Computed values

wurtzite GaN (P63mc), S on N's site next to a vacancy of N, net spin 1 μB at charge +1 and 0 μB at charge 0 by HSE06 (remark: such values missed their lab check) → relaxation energy (charge +1, from the geometry of charge 0) 0.70 eV, Huang Rhys factor (charge +1, from the geometry of charge 0) 24, effective phonon energy (charge +1, along the +1/0 configuration coordinate) 25 meV, relaxation energy (charge 0, from the geometry of charge +1) 0.70 eV, Huang Rhys factor (charge 0, from the geometry of charge +1) 21, effective phonon energy (charge 0, along the +1/0 configuration coordinate) 28 meV
carbon (Fd-3m, no. 227), point defect Pt_C, overall spin moment 1 μB when the defect charge is +1, 0 μB when it is 0 by r2SCAN (remark: the spin is unsure; a lower electronic state was found; such values missed their lab check) → relaxation energy (charge +1, from the geometry of charge 0) 0.31 eV, Huang Rhys factor (charge +1, from the geometry of charge 0) 15, effective phonon energy (charge +1, along the +1/0 configuration coordinate) 21 meV, relaxation energy (charge 0, from the geometry of charge +1) 0.31 eV, Huang Rhys factor (charge 0, from the geometry of charge +1) 11, effective phonon energy (charge 0, along the +1/0 configuration coordinate) 29 meV